Computed values

[DFT (r2SCAN)] (0001) Fe₈Al surface (No. 148): γ_surf = 2.67 J m-2
[DFT (r2SCAN)] (0001) Sb₃Te₂ surface (No. 164): γ_surf = 0.07 J m-2
[r2SCAN+rVV10] (001) PbY₂Te₄ surface (No. 10), another cut (remark: may be polar): γ_surf = 0.69 J m-2
[DFT (r2SCAN)] (118) Pd₇SnSb₂ surface (No. 139): γ_surf = 0.96 J m-2